{"formula": "amorphous InGaZnO4 cooled from the melt at 3 K/ps", "case": "Zn atom (bonded to 4 O at 1.90 to 2.13 Å), defect-free, melt-quenched sample 5", "xc": "r2SCAN with semicore states", "remark": "such values missed their lab check; a learned potential made the glass", "quadrupole coupling C_Q of ⁶⁷Zn [MHz]": -30.6}